First-principles data

compound  space group  case  theory  remark  result
Nb3Al  Pm-3n  interstitial Al  LAK + defect scattering theory  not checked against measurements; the lattice has imaginary phonons in one or more functionals; may not be converged with the cell's size; a host atom left its site as it relaxed; may depend on the cell's size  residual resistivity per atomic percent in the dilute limit 61.9 μΩ cm per at.%
gas-phase reaction ZnF2 + H2O → ZnF(OH) + HF  -  -  transition-state theory on ωB97M(2)//PBE0-D3(BJ)  not checked against measurements; the saddle lies below the separated products; the reactants first form a complex; the barrier from the reactants' complex may be much higher  base-10 logarithm of the per-molecule reaction rate in s⁻¹ at 200 °C and p(co-reactant) = 100 Pa 4.8; base-10 logarithm of the per-molecule reaction rate in s⁻¹ at 300 °C and p(co-reactant) = 100 Pa 4.6; base-10 logarithm of the per-molecule reaction rate in s⁻¹ at 400 °C and p(co-reactant) = 100 Pa 4.5
Mn on W's site in free-standing monolayer 2H-WSe2  -  -  HSE06 hybrid DFT  such values missed their lab check  trap level Et − Ev (2−/−) 2.27 eV; trap depth Ec − Et (2−/−) -0.20 eV; (-1/-2) charge transition level relative to the vacuum level -3.20 eV
SiF4 on Si(100)(2×1) with a single OH and a single H on each dimer, the OH groups aligned on one side of the row  -  associative (non-dissociative) adsorption at 0.85 nm⁻²  r²SCAN+rVV10  not checked against measurements  binding energy to the surface (negative if bound) -0.43 eV
low-density amorphous InGaZnO4 (5.53 g/cm³)  -  Ga atom (bonded to 4 O at 1.80 to 1.87 Å), defect-free quenched configuration #3  r2SCAN meta-GGA  such values missed their lab check; a learned potential made the glass  quadrupole interaction constant C_Q of the ⁷¹Ga nucleus 13.9 MHz; ηQ 0.41
star-C4 adsorbed on Ir(111)  -  star-C4: three bare carbon atoms around a fourth  r²SCAN+rVV10//rev-vdW-DF2  the same calculation in rev-vdW-DF2 missed its lab check  formation energy relative to CH4(g) and H2(g) 7.72 eV
Ru(PF3)/RuSi(110) (CsCl-type, Ru/Si-terminated)  -  -  r²SCAN+rVV10//rev-vdW-DF2  the same calculation in rev-vdW-DF2 missed its lab check  formation energy referenced to solid Ru and gas-phase HF, PH3 and H2 -1.57 eV
Si(100)-(2×1), with one Cl on each dimer atom versus methylated amorphous SiO2 (a model of SiOCH), with 2.8 Si-CH3 and 1.4 OH per nm²  -  initial uptake of tricarbonyl(2,3-dimethylbutadiene)ruthenium with no inhibitor, precursor at 10 Pa  transition-state theory on rev-vdW-DF2//r²SCAN+rVV10 (no better than guessing on published processes)  this method missed its lab check on sticking probabilities; first steps on ideal surfaces, not a film's selectivity; one patch of a glass that a learned potential made; the slab may have a lower form; this approach missed its lab check on selectivity; uptake on Cl-terminated Si may be too low; uptake on SiOCH may be too low  log10(uptake rate on Cl-terminated Si / uptake rate on SiOCH) at 150 °C -6.5
CH3NH2(a) → CH3(a) + NH2(a) at the Si-terminated CoSi2(111) surface  -  -  RPBE//rev-vdW-DF2  -  forward activation barrier from the adsorbed reactant 1.87 eV; TS energy vs. gas-phase reactant 1.29 eV
one Cu atom on free-standing monolayer 1H-MoS2 with one S vacancy in the upper face  -  -  rev-vdW-DF2 on r²SCAN+rVV10 geometries  not checked against measurements  energy barrier for penetration through the sheet from above, measured from the landing site 4.99 eV; activation energy for passing through the sheet from below, starting from the landing site 3.89 eV
Ni6 cluster adsorbed on monolayer MoS2  -  lowest-energy geometry found, no chemical reaction with the support  HSE06+D3(BJ)//r²SCAN+rVV10  the same calculation in r2SCAN+rVV10 missed its lab check; the program warned about an electronic state  Eb/n relative to isolated adatoms (positive = attractive) 0.12 eV
Ta(CH3)3(NH3)Cl2 adsorbed on the nitrogen-terminated (10-11) face of epsilon-phase TaN  -  -  optB88-vdW//rev-vdW-DF2  the same calculation in rev-vdW-DF2 missed its lab check; some starts fell apart, so it may be short-lived  formation energy E_f with respect to solid tantalum and gaseous CH4, HCl, NH3 and H2 -3.61 eV
gas-phase reaction SiMe2(NMe2)2 → SiHMe2(NMe2) + MeN=CH2  -  -  transition-state theory on PBE0-D3(BJ)  not checked against measurements  log10 of the high-pressure-limit rate constant in s⁻¹ at 200 °C -22.5; log10 of the high-pressure-limit rate constant in s⁻¹ at 300 °C -16.3; log10 of the high-pressure-limit rate constant in s⁻¹ at 400 °C -11.9
benzene adsorbed on Ru(0001), with a full layer of H in fcc hollows  -  associative (non-dissociative) adsorption at 0.99 nm⁻²  r²SCAN+rVV10  -  deformation energy of the surface 0.00 eV; adsorbate contribution to the deformation energy 0.00 eV; adsorbate-surface interaction energy E_int at the adsorbed geometry -0.57 eV; adsorption energy contribution from nonlocal vdW correlation -0.42 eV
gas-phase reaction HCl + Si(OCH3)(OSiH3)3 → CH3OH + SiCl(OSiH3)3  -  second reactant: a molecular model of a methoxy group; surface modeled: silica  transition-state theory with Eckart tunneling on r²SCAN-D4//ωB97X-D3(BJ)  not checked against measurements  log10 k_HPL at 100 °C (k in cm³/molecule/s) -25.2; log10 k_HPL at 200 °C (k in cm³/molecule/s) -23.0; log10 k_HPL at 300 °C (k in cm³/molecule/s) -21.5; log10 k_HPL at 400 °C (k in cm³/molecule/s) -20.4
gaseous Ga(allyl)3⁻  -  doublet, anion of: tris(allyl)gallium  ωB97X-D3(BJ)  -  net Hirshfeld charge on the Ga atom 0.15 e; least positive Hirshfeld charge on one allyl ligand -0.39 e; most positive Hirshfeld charge on one allyl ligand -0.38 e; Hirshfeld spin density on Ga 0.69; lowest Hirshfeld spin population on one allyl ligand 0.10; highest Hirshfeld spin population on one allyl ligand 0.11
a 4-layer stack of H-MoTe2 in AbA BcB CaC BcB stacking  -  sites lettered from the bottom, anions in capitals  HSE06-D3(BJ) on r²SCAN+rVV10 geometries  not checked against measurements  electrostatic potential offset between vacuum plateaus (top minus bottom) -53.1 mV; 2D electric polarization along the upward surface normal -0.470 pC/m
a-InGaZnO (In:Ga:Zn = 2:1:1)  -  Zn atom (neighbours O at 1.87, 1.88 and 1.99 Å; nearest metal Ga at 2.98 Å; 1.96 Å from the defect) at an O vacancy (charge +1; the missing O was bonded to 1 Ga and 2 Zn; nearest metals Ga at 1.8 Å, Zn at 2.0 Å, Zn at 2.8 Å, Zn at 3.0 Å and Zn at 3.3 Å)  LAK on r²SCAN geometries  not checked against measurements; a learned potential made the glass; the isotropic part lacks core polarization; this form is never the stable one in HSE06  A_iso(⁶⁷Zn) 10.0 MHz; principal ⁶⁷Zn HFCC (smallest in magnitude) 0.3 MHz; ⁶⁷Zn hyperfine coupling Ayy (intermediate-magnitude principal value) 7.3 MHz; ⁶⁷Zn hyperfine principal value (largest in magnitude) 22.5 MHz
gaseous [LiCl]2  -  name: lithium chloride dimer  ωB97M-V//ωB97X-D3(BJ)  the ion is at best metastable  Li-centred 2s character of the orbital holding the additional electron in the structurally rearranged anion 85 %; excess-electron MO character beyond the occupied free-atom AO shells in the rearranged anion 12 %; spatial extent (rms radius) of the excess-electron orbital in the anion at its rearranged geometry 2.9 Å
the reaction NH2NH* → NH2* + NH* on Hf/N-terminated HfN(100)  -  -  rev-vdW-DF2  not checked against measurements; the program warned about an electronic state  surface reaction energy ΔE, each adsorbate in its own cell -1.36 eV
gas-phase dissociation SiPh(OMe) → Si(OMe) + Ph  -  -  ωB97M-V//ωB97X-D3(BJ)  not checked against measurements  energy required to break the bond at T = 0 K 3.75 eV
dissociation step *Ti(HBr)(NH2)Br → *Ti(NH2)Br + *HBr on the (100) facet of TiN terminated by both N and Ti  -  -  harmonic transition-state theory on optB88-vdW//rev-vdW-DF2  the same calculation in rev-vdW-DF2 missed its lab check on barriers; freeing the products takes more than this barrier; a reactant or product has no intact minimum  200 °C forward rate constant, log10(k/s⁻¹) 11.6; 300 °C forward rate constant, log10(k/s⁻¹) 11.8; 400 °C forward rate constant, log10(k/s⁻¹) 12.0
C  Fd-3m  zinc at an interstitial site (Zn_i), defect charge +2, concentration 1e20 cm⁻³, carrier-phonon scattering not included  r²SCAN + T-matrix and Boltzmann transport  this method missed its lab check on dopants that give free carriers; may not be converged in the phonon mesh  suppression of the phonon thermal conductivity at room temperature 87 %; increase in inverse thermal conductivity at room temperature 2.9 m K/kW
amorphous Si3N4 with surface densities of 4.3 NH2 and 4.3 NH per nm²  -  reaction N-H* + APTES → N-Si(OEt)2(C3H8N)* + EtOH (APTES = (3-aminopropyl)triethoxysilane), surface cell area 1.16 nm²  ωB97M-V//r²SCAN+rVV10  r2SCAN+rVV10 missed its lab check on barriers; a higher saddle may lie on the way; crowded by its periodic images; its edge-sharing tetrahedra may be unusually reactive; one patch of a glass that a learned potential made; the slab has a lower form  Ea from the adsorbed state 1.57 eV